Computed values

crystal  space group  case  functional  remark  result
α-quartz SiO$_{2}$  No. 154  complex of an Al-for-Si substitution and an As-for-Si substitution ($\mathrm{Al_{Si}}$–$\mathrm{As_{Si}}$), total magnetization (μB): 1 for q = +1, 0 for q = 0  HISS  such values missed their lab check  relaxation energy (charge +1, from the geometry of charge 0) 1.21 eV; Huang Rhys factor (charge +1, from the geometry of charge 0) 23; effective phonon energy (charge +1, along the +1/0 configuration coordinate) 44 meV; relaxation energy (charge 0, from the geometry of charge +1) 1.76 eV; Huang Rhys factor (charge 0, from the geometry of charge +1) 28; effective phonon energy (charge 0, along the +1/0 configuration coordinate) 55 meV
wurtzite GaN  P63mc  B on Ga's site next to a vacancy of N, net spin 1 μB at charge +2 and 0 μB at charge +1, in a metastable form at charge +1  DD-r²SCAN  one charge is never the lowest (negative U); such values missed their lab check  relaxation energy (charge +2, from the geometry of charge +1) 0.96 eV; Huang Rhys factor (charge +2, from the geometry of charge +1) 40; effective phonon energy (charge +2, along the +2/+1 configuration coordinate) 21 meV; relaxation energy (charge +1, from the geometry of charge +2) 1.05 eV; Huang Rhys factor (charge +1, from the geometry of charge +2) 38; effective phonon energy (charge +1, along the +2/+1 configuration coordinate) 25 meV
C  Fd-3m  interstitial C, net spin 0 μB at charge 0 and 1 μB at charge -1  DD-r²SCAN  the spin is unsure; may be a broken-symmetry spin state; such values missed their lab check  relaxation energy (charge 0, from the geometry of charge -1) 0.06 eV; Huang Rhys factor (charge 0, from the geometry of charge -1) 0.66; effective phonon energy (charge 0, along the 0/-1 configuration coordinate) 96 meV; relaxation energy (charge -1, from the geometry of charge 0) 0.06 eV; Huang Rhys factor (charge -1, from the geometry of charge 0) 0.65; effective phonon energy (charge -1, along the 0/-1 configuration coordinate) 95 meV
monoclinic HfO$_{2}$  -  W interstitial defect ($\mathrm{W_{i}}$), total magnetization (μB): 1 for q = -1, 0 for q = -2  DD-r²SCAN  such values missed their lab check  relaxation energy (charge -1, from the geometry of charge -2) 0.81 eV; Huang Rhys factor (charge -1, from the geometry of charge -2) 34; effective phonon energy (charge -1, along the -1/-2 configuration coordinate) 17 meV; relaxation energy (charge -2, from the geometry of charge -1) 1.01 eV; Huang Rhys factor (charge -2, from the geometry of charge -1) 44; effective phonon energy (charge -2, along the -1/-2 configuration coordinate) 18 meV
4H-SiC  No. 186  complex of a Ge-for-Si substitution and a S-for-C substitution ($\mathrm{Ge_{Si}}$–$\mathrm{S_{C}}$), at h-C and h-Si lattice sites, total magnetization 0 μB for q = +2 and 1 μB for q = +1  DFT-r2SCAN  the pair isn't bound at some charges; such values missed their lab check  relaxation energy (charge +2, from the geometry of charge +1) 0.61 eV; Huang Rhys factor (charge +2, from the geometry of charge +1) 11; effective phonon energy (charge +2, along the +2/+1 configuration coordinate) 52 meV; effective phonon energy (charge +1, along the +2/+1 configuration coordinate) 40 meV; emission width at 0 K (hole capture at charge +1) 0.49 eV
θ-Al$_{2}$O$_{3}$  -  H interstitial defect ($\mathrm{H_{i}}$), total magnetization (μB): 0 for q = +1, 1 for q = 0  DFT-HSE06  one charge is never the lowest (negative U); from an extrapolated curve; such values missed their lab check  relaxation energy (charge 0, from the geometry of charge +1) 2.82 eV; Huang Rhys factor (charge 0, from the geometry of charge +1) 37
rutile TiO$_{2}$  No. 136  Mo-for-Ti substitution ($\mathrm{Mo_{Ti}}$), total magnetization (μB): 0 for q = +2, 1 for q = +1  DFT-r2SCAN  depends on the cell's size; from an extrapolated curve; such values missed their lab check  relaxation energy (charge +1, from the geometry of charge +2) 0.81 eV; Huang Rhys factor (charge +1, from the geometry of charge +2) 23
wurtzite ZnO  P63mc  F on O's site next to a vacancy of Zn, net spin 1 μB at charge 0 and 0 μB at charge -1  DFT-HSE06  such values missed their lab check  relaxation energy (charge 0, from the geometry of charge -1) 0.54 eV; Huang Rhys factor (charge 0, from the geometry of charge -1) 17; effective phonon energy (charge 0, along the 0/-1 configuration coordinate) 25 meV; relaxation energy (charge -1, from the geometry of charge 0) 0.86 eV; Huang Rhys factor (charge -1, from the geometry of charge 0) 24; effective phonon energy (charge -1, along the 0/-1 configuration coordinate) 31 meV
β-Si$_{3}$N$_{4}$  -  Tc-for-Si substitution ($\mathrm{Tc_{Si}}$), total magnetization (μB): 0 for q = -1, 1 for q = -2  DFT-HSE06  such values missed their lab check  relaxation energy (charge -1, from the geometry of charge -2) 0.92 eV; Huang Rhys factor (charge -1, from the geometry of charge -2) 23; effective phonon energy (charge -1, along the -1/-2 configuration coordinate) 34 meV; relaxation energy (charge -2, from the geometry of charge -1) 0.77 eV; Huang Rhys factor (charge -2, from the geometry of charge -1) 20; effective phonon energy (charge -2, along the -1/-2 configuration coordinate) 31 meV
diamond cubic Si  -  substitutional Pt atom ($\mathrm{Pt_{Si}}$)  DFT-HSE06  not converged with the cell's size; unreliable, as a larger cell changes the relaxation energy greatly  relaxation energy (electron capture at charge +1) 0.23 eV
cubic InP  No. 216  P self-interstitial ($\mathrm{P_{i}}$), total magnetization (μB): 0 for q = +1, 1 for q = 0  DD-r²SCAN  a lower electronic state was found; from an extrapolated curve; such values missed their lab check  relaxation energy (charge 0, from the geometry of charge +1) 1.01 eV
monoclinic InGaZnO$_{4}$  No. 10  complex of a Si-for-Ga substitution and the In vacancy ($\mathrm{Si_{Ga}}$–$\mathrm{V_{In}}$), with an ordered cation distribution, In sublattice site surrounded by 6 O at 2.19 Å on average, net spin moment 2 μB when the charge is +2 and 1 μB when it is +1  DD-r²SCAN  the same atoms are lower as another defect; such values missed their lab check  relaxation energy (charge +2, from the geometry of charge +1) 1.18 eV; Huang Rhys factor (charge +2, from the geometry of charge +1) 37; effective phonon energy (charge +2, along the +2/+1 configuration coordinate) 28 meV; relaxation energy (charge +1, from the geometry of charge +2) 1.29 eV; Huang Rhys factor (charge +1, from the geometry of charge +2) 36; effective phonon energy (charge +1, along the +2/+1 configuration coordinate) 32 meV
beta-Ga$_{2}$O$_{3}$  -  complex of a S-for-O substitution and a H interstitial defect ($\mathrm{S_{O}}$–$\mathrm{H_{i}}$), O site, CN = 3 (Ga), d$_{avg}$ = 1.91 Å, M = 0 μB (q = +3), 1 μB (q = +2)  DFT-HSE06  a lower electronic state was found; one charge is never the lowest (negative U); the pair isn't bound at some charges; from an extrapolated curve; such values missed their lab check  relaxation energy (charge +2, from the geometry of charge +3) 2.50 eV
HfZrO$_{4}$  No. 7  complex of a Mg-for-Hf substitution and a H interstitial defect ($\mathrm{Mg_{Hf}}$–$\mathrm{H_{i}}$), total spin moment of 1 μB in the 0 charge state and 0 μB in the -1 charge state, with a metastable structure in the 0 charge state  DFT-r2SCAN  one charge is never the lowest (negative U); from an extrapolated curve; such values missed their lab check  relaxation energy (charge 0, from the geometry of charge -1) 0.99 eV; Huang Rhys factor (charge 0, from the geometry of charge -1) 34
B1 MgO  -  Os-for-Mg substitution ($\mathrm{Os_{Mg}}$), total magnetization (μB): 2 for q = +2, 1 for q = +1  DFT-HSE06  such values missed their lab check  relaxation energy (charge +2, from the geometry of charge +1) 1.16 eV; Huang Rhys factor (charge +2, from the geometry of charge +1) 14; effective phonon energy (charge +2, along the +2/+1 configuration coordinate) 78 meV; relaxation energy (charge +1, from the geometry of charge +2) 1.18 eV; Huang Rhys factor (charge +1, from the geometry of charge +2) 15; effective phonon energy (charge +1, along the +2/+1 configuration coordinate) 76 meV
rhombohedral perovskite LaAlO$_{3}$  -  N-for-O substitution ($\mathrm{N_{O}}$), total spin moment of 0 μB in the +3 charge state and 1 μB in the +2 charge state, with a metastable structure in the +3 charge state  DD-r²SCAN  a lower electronic state was found; one charge is never the lowest (negative U); such values missed their lab check  relaxation energy (charge +3, from the geometry of charge +2) 1.47 eV
cubic GaP  -  Ga self-interstitial ($\mathrm{Ga_{i}}$), total magnetization (μB): 0 for q = +1, 1 for q = 0  DD-r²SCAN  one charge is never the lowest (negative U); from an extrapolated curve; such values missed their lab check  relaxation energy (charge 0, from the geometry of charge +1) 0.72 eV
tetragonal GeO$_{2}$  -  Tc-for-Ge substitution ($\mathrm{Tc_{Ge}}$), total magnetization (μB): 3 for q = 0, 2 for q = -1  DD-r²SCAN  such values missed their lab check  relaxation energy (charge 0, from the geometry of charge -1) 0.73 eV; Huang Rhys factor (charge 0, from the geometry of charge -1) 9.4; effective phonon energy (charge 0, along the 0/-1 configuration coordinate) 70 meV; relaxation energy (charge -1, from the geometry of charge 0) 0.72 eV; Huang Rhys factor (charge -1, from the geometry of charge 0) 9.3; effective phonon energy (charge -1, along the 0/-1 configuration coordinate) 69 meV
zinc-blende GaAs  F-43m  Zn on Ga's site next to a vacancy of As, net spin 1 μB at charge +1 and 0 μB at charge 0, in a metastable form at charge 0  DFT-r2SCAN  one charge is never the lowest (negative U); one charge would lose its carrier to a band; from an extrapolated curve; such values missed their lab check  relaxation energy (charge +1, from the geometry of charge 0) 0.58 eV
cubic Y$_{2}$O$_{3}$  No. 206  Zr-for-Y substitution ($\mathrm{Zr_{Y}}$), Y site with O coordination number 6 and average bond distance 2.28 Å, supercell moment 1 μB for charge 0, 0 μB for charge -1, metastable atomic arrangement for charge -1  DFT-HSE06  a lower electronic state was found; such values missed their lab check  relaxation energy (charge 0, from the geometry of charge -1) 1.07 eV; Huang Rhys factor (charge 0, from the geometry of charge -1) 33; effective phonon energy (charge 0, along the 0/-1 configuration coordinate) 27 meV; relaxation energy (charge -1, from the geometry of charge 0) 0.93 eV; Huang Rhys factor (charge -1, from the geometry of charge 0) 26; effective phonon energy (charge -1, along the 0/-1 configuration coordinate) 29 meV
tetragonal SrTiO3  I4/mcm  Re on Ti's site, net spin 2 μB at charge +1 and 3 μB at charge 0  DFT-HSE06  depends on the cell's size; may include a distortion of the host itself; such values missed their lab check  relaxation energy (charge +1, from the geometry of charge 0) 0.91 eV; Huang Rhys factor (charge +1, from the geometry of charge 0) 16; effective phonon energy (charge +1, along the +1/0 configuration coordinate) 49 meV; relaxation energy (charge 0, from the geometry of charge +1) 0.87 eV; Huang Rhys factor (charge 0, from the geometry of charge +1) 15; effective phonon energy (charge 0, along the +1/0 configuration coordinate) 49 meV
c-BN  -  Si-for-B substitution ($\mathrm{Si_{B}}$), total magnetization (μB): 1 for q = 0, 0 for q = -1  DD-r²SCAN  one charge is never the lowest (negative U); such values missed their lab check  relaxation energy (charge 0, from the geometry of charge -1) 3.14 eV; Huang Rhys factor (charge 0, from the geometry of charge -1) 33; effective phonon energy (charge 0, along the 0/-1 configuration coordinate) 92 meV; effective phonon energy (charge -1, along the 0/-1 configuration coordinate) 90 meV; emission width at 0 K (hole capture at charge -1) 0.95 eV
ZnTe  F-43m  Sb on Zn's site, net spin 0 μB at charge +1 and 1 μB at charge 0  HISS  such values missed their lab check  relaxation energy (charge +1, from the geometry of charge 0) 0.73 eV; relaxation energy (charge 0, from the geometry of charge +1) 0.79 eV